Formula; Symmetry; Functional; Theoretical E_g^dir [eV]
B2AsBi; P-4m2; DFT-HSE06; 1.327